Calculated properties

gas-phase reaction GaH2(NH2) → GaH2 + NH2 by PBE0-D3(BJ) → Ga-N bond length to the leaving ligand in the reactant 1.804 Å, total Wiberg-Mayer bond order to the leaving ligand 1.12, reciprocal of the compliance constant of the bond that breaks 385 N/m, Q_Bader(L), L = leaving ligand, reactant geometry -0.55 e, electronic dissociation energy with fragments kept at their geometries in the reactant 406 kJ/mol
Mo(110) surface with a 1/2 ML (2×1) oxygen overlayer in threefold sites, F atom (bonded to Mo, and to 2 Mo of the surface; one of 2 alike) of intact adsorbed MoF6, areal coverage of 0.89 per square nanometer by r2SCAN on r2SCAN+rVV10 geometries (remark: partly dissociated, with a bond stretched by over 18%; at best metastable, as a reacted form is lower; a bond of the surface opens) → net Bader charge of the fluorine atom in the ground state -0.74 e, final-state partial charge on F from Bader analysis, including the charge of the core hole -0.07 e, adsorbate Bader electron gain in the core-hole state (overstates charge transfer) 0.48, spread of initial-state F 1s binding-energy shifts over like sites (maximum minus minimum) 0.26 eV
gaseous CrOF2⁻, quartet, anion of: difluorooxochromium by ωB97X-D3(BJ) → zero-point energy 0.165 eV
clean TiN(100) slab, O atom (bonded to C; 5.3 Å above the adsorbate-free surface's top heavy atom) of intact adsorbed Mo(CO)6, areal coverage of 0.86 per square nanometer by r2SCAN ΔSCF on r2SCAN+rVV10 geometries (remark: its lab check passed, but had no case like this; a charge-transfer final state, so the main line may lie higher) → O 1s binding energy (referenced to the Fermi level, calibrated to one measured line) 533.68 eV
gaseous (CH2SiCl2)2, name: 1,1,3,3-tetrachloro-1,3-disilacyclobutane by B2GP-PLYP-D3(BJ)//ωB97X-D3(BJ) (remark: not checked against measurements) → VDE of the anion 2.75 eV
amorphous MoO3 surface bearing 4.1 OH groups per square nanometer, a model of the native oxide on Mo metal, reaction O-H* + HfCl4 → O-HfCl3* + HCl at a full inhibitor layer of butanethiol (bound by BuSH + OH* → C4H9S* + H2O; 4.1 per nm²), less one molecule per cell,, A = 1.46 nm², P = 10 Pa by transition-state theory on HSE06-D3(BJ)//r2SCAN+rVV10 (remark: not checked against measurements; from a constrained structure, not a true saddle; one patch of a glass that a learned potential made; the products lie above the transition state; with estimated vibrations) → Arrhenius Ea of the reaction from the adsorbed state at 250 °C 0.60 eV, log10(k/s⁻¹) from the adsorbed state at 250 °C 7.4, log10 γ (γ = reaction probability per collision) at 250 °C -0.1
gas-phase dissociation SnMe(CF3) → SnMe + CF3 by PBE0-D3(BJ)//ωB97X-D3(BJ) (remark: not checked against measurements) → dissociation energy at 0 K 2.33 eV
dissociative (e,2e) reaction of gas-phase CH3F leading to neutral CH3 and the F⁺ ion by PBE0-D3(BJ)//ωB97X-D3(BJ) → thermochemical threshold Eth(0 K) 22.04 eV
Si–Cl bond cleavage in SiCl(OH)2-Cl by F⁻ in aqueous solution, 3 extra explicit H2O, [etchant] = 1 M, associative pathway by ωB97M-V/SMD//B3LYP-D4 (remark: this method missed its lab check) → Gibbs free energy of association of the separated reactants into the reactant complex at 25 °C 2.6 kJ/mol, G(TS1) − G(separated reactants) for Si–F formation at 25 °C 28.3 kJ/mol, ΔG(separated reactants → intermediate adduct) at 25 °C -30.5 kJ/mol, G(TS2) − G(separated reactants) for the Si–Cl bond-breaking step at 25 °C -25.9 kJ/mol, ΔG of the product complex vs. separated reactants (25 °C) -73.6 kJ/mol
wurtzite AlN with germanium substituted on 18.8% of cation sites and a compensating cation-vacancy concentration of 6.25% of cation sites, unstressed, disorder represented by a single Al36Ge9N48 quasirandom cell by DFT-r2SCAN → static dielectric constant in the c-plane, strain-clamped 8.23, ε33^S (static) 10.11
a-C:H with 36 at.% H (modeled as C96H54), one He atom, one simulation cell's bottleneck, ring of 21 C atoms, centered 1.48 Å from the closest atom of the pristine glass, closest contact He···H = 1.77 Å by PBE0-D3(BJ) on r2SCAN+rVV10 geometries (remark: not checked against measurements; the glass is a bond-switching model) → permeation barrier (highest point on the lowest-barrier path through the glass, relative to the free gas) 0.42 eV, diffusion barrier (highest point on the lowest-barrier path through the glass, relative to the lowest-energy site) 0.47 eV
CH3C(CH)CHC(CH2)CH2* → CH3C(C)CHC(CH2)CH2* + H* on Ru(10-15) by harmonic transition-state theory on RPBE//rev-vdW-DF2 → log10(k1/s⁻¹), forward step, T = 200 °C 9.1, log10(k1/s⁻¹), forward step, T = 300 °C 9.9, log10(k1/s⁻¹), forward step, T = 400 °C 10.4, base-10 logarithm of the per-site reverse rate constant in s⁻¹ at 300 °C and unit coverages 4.5
hydroxylated ZnO (wurtzite) (0001), 5.6 bridging OH/nm^2, reaction O-H* + O-GaEt2* → (O)2GaEt* + C2H6 (later ligand exchange; following O-H* + GaEt3 → O-GaEt2* + C2H6; the grafted Ga is bonded to one O and one OH of the surface), slab model with a 1.08 nm² lateral cell by r2SCAN+rVV10 (remark: may be largely strain; the polar slab has an unscreened field) → new Ga-O bond length in the product 1.86 Å
Hf0.75Zr0.25O2:Ga (Pca2₁, 6.25% cation-site substitution, 1.56% of O sites vacant for charge balance), unstressed, disorder represented by a single Hf23Zr7Ga2O63 quasirandom cell by r2SCAN+rVV10 (remark: not checked against measurements) → tr(ε∞)/3 4.75
amorphous oxide of Ga and Zn in the atomic ratio 2:1, Zn atom (bonded to 5 O; to 4 O without the defect; 3.78 Å from the defect) at interstitial H (charge -1; as H on metal; nearest metals Ga at 1.7 Å, Ga at 1.8 Å, Ga at 3.2 Å, Ga at 3.3 Å and Ga at 3.6 Å) by DFT-r2SCAN (remark: such values missed their lab check; a learned potential made the glass; usually not the lowest form at this charge; includes a lasting rearrangement of the glass; the sign means little, as η is near 1) → zinc-67 quadrupolar coupling C_Q -23.7 MHz, asymmetry ηQ of the quadrupole coupling tensor 0.95
the aqueous cleavage of the Si-N bond of Si(NH2)3-NHSiH3 (a cluster model of silicon nitride) by water (helped by H2SO4), 3 further explicit waters, etchant at 1 mol/L, its parts already together, associative path by ωB97M-V/SMD//B3LYP-D4 (remark: this method missed its lab check; probably overstates the barrier, as another protonated group would leave first; another path, with a much lower barrier, may be taken instead; ωB97M-V's Si-N barriers are far below those from measured etch rates) → ΔG‡(25 °C, largest rise from reactants or any earlier minimum) 36.2 kJ/mol, decadic logarithm of the Eyring–Polanyi rate per bond in s⁻¹ at 25 °C with the pre-formed etchant complex at 1 mol dm⁻³ 6.4
amorphous In-Ga-Zn oxide (In:Ga:Zn = 5:1:3), In atom (bonded to 5 O; 3.58 Å from the defect) at an O vacancy holding two H (charge 0; as two H on metals; the missing O was bonded to 3 In and 1 Zn; nearest metals In at 1.9 Å, In at 2.5 Å, In at 2.5 Å, Zn at 2.6 Å and In at 3.6 Å) by HSE06 on r2SCAN geometries (remark: such values missed their lab check, which had only other elements; a learned potential made the glass) → ¹¹⁵In nuclear quadrupole coupling constant (C_Q) -196 MHz
amorphous Si2N2O with 1.7 NH2, 3.4 OH and 3.4 NH per nm², reaction O-H* + MoOCl4 → O-MoCl4(OH)*, 1.18 nm² cell, gas at 10 Pa by transition-state theory on optB88-vdW//r2SCAN+rVV10 (remark: r2SCAN+rVV10 missed its lab check on sticking probabilities; a higher saddle may lie on the way; its edge-sharing tetrahedra may be unusually reactive; one patch of a glass that a learned potential made; the slab has a lower form; with estimated vibrations) → log10(k/s⁻¹) from the adsorbed state at 250 °C 5.7
NH2- and NH-covered beta-phase Si3N4(0001) (6.0 and 6.0 per nm², respectively), Hf atom (bonded to 4 F, and to N of the surface) of intact adsorbed HfF4, areal coverage of 0.67 per square nanometer by PBEsol ΔSCF on r2SCAN+rVV10 geometries (remark: not checked against measurements; less sure, as electrons probably drifted into a level that the hole pulls down; less sure for a transition metal in a compound) → EB(Hf 4f7/2) − EB(Hf 4f7/2 of Hf bonded to 4 F in gas-phase HfF4) -3.65 eV
a-HfO2 (6.7 OH/nm²), reaction triazole → C2H2N3* + H* (by N-H scission; triazole = 1,2,4-triazole), A = 1.19 nm², P = 10 Pa by transition-state theory on HSE06-D3(BJ)//r2SCAN+rVV10 (remark: r2SCAN+rVV10 missed its lab check on sticking probabilities; one patch of a glass that a learned potential made; with estimated vibrations) → log10(k/s⁻¹) from the adsorbed state at 250 °C 9.6
gas-phase reaction Hf(CH3O)(MeCp)2(CH3) + cyclo[NHSiH2NHSiH2] → Hf(NHSiH2NHSiH2OCH3)(MeCp)2(CH3), second reactant: a molecular model of a silazane ring of two Si; surface modeled: silicon nitride by PBE0-D3(BJ)//ωB97X-D3(BJ) (remark: not checked against measurements; a structure keeps a stray imaginary mode) → relative enthalpy ΔH of the singlet TS in step 1 of 2 at 298 K (separated reactants as zero) -9.9 kJ/mol
hydroxylated (0001) surface of α-Al2O3 at a bridging OH coverage of 15.3 nm⁻², band of the Si-N stretch of N bonded to two C and Si (one mode per cell) at the reacting site after the step O-H* + SiMe2(NMe2)2 → O-SiMe2(NMe2)* + HNMe2, computational cell 1.4 nm² in area by DFT-PBEsol (remark: the product may have lower forms) → mean bond distance of the stretching bonds 1.774 Å
Re single atom on freestanding graphene with a one-hexagon pore whose 6 edge atoms are singly passivated by H by rev-vdW-DF2 on r2SCAN+rVV10 geometries (remark: the same calculation in r2SCAN+rVV10 missed its lab check; a second code binds it more weakly) → saddle-point energy for passing through, measured from the free-atom limit -0.23 eV
α-As2Se3, point defect B(Se), at the 4e position coordinated by 2 As atoms, mean bond length 2.41 Å, optimal growth conditions for incorporation, with B and Se chemical potentials of -0.24 and -0.23 eV referenced to the pure elements by r2SCAN+rVV10 with HSE06 band edges (remark: a lower state may be missing; not checked against measurements) → formation energy (charge +1, Fermi level at VBM) 1.16 eV, formation energy (charge 0, Fermi level at VBM) 2.13 eV, formation energy (charge -1, Fermi level at VBM) 2.76 eV, formation energy (charge -3, Fermi level at VBM) 7.48 eV, formation energy ΔEf with the Fermi level at the center of the bandgap 1.76 eV
O dangling bond (backed by one Si) with added H near the interface of SiO2 on Si0.75Ge0.25(001) strained to Si, a-SiO2 side of interface 1, d = 5.4 Å by DFT-r2SCAN (remark: one site in one model; this method missed its lab check) → length of the O-H bond, charge 0 0.963 Å, oxygen–hydrogen harmonic stretching wavenumber, charge state 0 3754 cm⁻¹, anharmonic O-H stretch vibration wavenumber, q = 0 3550 cm⁻¹, harmonic O-D stretch wavenumber at charge state 0 2733 cm⁻¹, anharmonic O-D stretch wavenumber at charge state 0 2625 cm⁻¹
Si(100)-(2×1):H with one H on each dimer atom, etch step (*Ge)(*Si)(*SiH)SiF + HF(g) → (*Ge)(*SiH)SiF2 + *SiH (HF breaking the Si-Si back bond; Ge in place of one of the site's Si neighbours), periodic surface cell, 1.18 nm² in area by rev-vdW-DF2//r2SCAN+rVV10 (remark: not checked against measurements) → adsorption energy of the reactant in the initial state, negative when bound -0.34 eV, reaction energy from the separated reactants to the product -0.78 eV
substrate-free (001) film of beta-Ga2O3 (C2/m) made up of 6 cationic layers, indexed on a 12.2 × 3.0 × 5.8 Å cell, 2×1 cell, with 1 × (O replaced by 2 F) on each face per 37 Å² cell by PBEsol on r2SCAN+rVV10 geometries (remark: not checked against measurements) → specific surface energy (mean of both faces, relative to the crystal and free HF and H2O at 0 K) 0.69 J/m^2, energy relative to the bulk β (C2/m) phase and free HF and H2O at 0 K 133.2 meV per cation, reaction energy ΔEr of the pristine film with HF, releasing H2O, per O replaced by 2 F (negative if favourable) -1.697 eV, magnitude of the vacuum-level step across the film 0.00 eV
IrCl(CO)2(a) → IrCl(CO)(a) + CO(a), IrAl(110), Al/Ir termination by harmonic transition-state theory on RPBE//rev-vdW-DF2 (remark: the barrier may be too low, as DFT didn't follow the whole path) → log10(k1/s⁻¹), forward step, T = 200 °C 11.4, log10(k1/s⁻¹), forward step, T = 300 °C 11.6, log10(k1/s⁻¹), forward step, T = 400 °C 11.7, base-10 logarithm of the per-site reverse rate constant in s⁻¹ at 300 °C and unit coverages 4.7
(101) surface of α-cristobalite SiO2 bearing 2.4 trimethylsiloxy and 2.4 OH groups per square nanometer, surface C atom (bonded to 3 H and Si; 1.9 Å below the surface's top heavy atom; one of 2 alike) by HSE06 ΔSCF on r2SCAN+rVV10 geometries (remark: its lab check passed, but had no case like this; one of several forms of this termination) → C 1s XPS binding energy on the vacuum scale with single-line experimental calibration 288.61 eV
clean (110) surface of tungsten, reaction HfI4 → HfI3* + I* at a full inhibitor layer of trimethoxy(propyl)silane (bound by Si(nPr)(OMe)3 → SiC5H13O2* + CH2O* + ½ H2; 2.0 per nm²), A = 1.48 nm², P = 10 Pa by transition-state theory on rev-vdW-DF2//r2SCAN+rVV10 (remark: not checked against measurements; from a constrained structure, not a true saddle; the inhibitors move aside, over an unknown barrier; with estimated vibrations) → Arrhenius Ea of the reaction from the adsorbed state at 250 °C 0.38 eV, log10(k/s⁻¹) from the adsorbed state at 250 °C 8.4, log10 of the reverse rate constant in s⁻¹ at 250 °C 5.5, log10 of the site-normalized forward reaction rate in s⁻¹ at 250 °C, treating the reaction as irreversible -0.2
amorphous oxide with a metal composition of In:Ga:Zn = 1:1:4, O atom (bonded to 4 Zn; 2.82 Å from the defect) at interstitial H (charge -1; as H on metal; nearest metals Zn at 1.6 Å, Zn at 1.9 Å, Zn at 2.6 Å, Zn at 2.8 Å and Zn at 2.9 Å) by LAK on r2SCAN geometries (remark: such values missed their lab check; a learned potential made the glass; usually not the lowest form at this charge; includes a lasting rearrangement of the glass) → ¹⁷O quadrupolar coupling constant C_Q -1.65 MHz
CuCl2 (001), reaction Cu(HCOO)* + Cl* → Cu vacancy + CuCl(HCOO)(g) at a top Cu atom (originally bonded to 4 Cl), periodic surface cell, 1.67 nm² in area by RPBE//r2SCAN+rVV10 (remark: not checked against measurements; a lower magnetic state may exist; its electronic state is in doubt) → E_des(etch product) 0.78 eV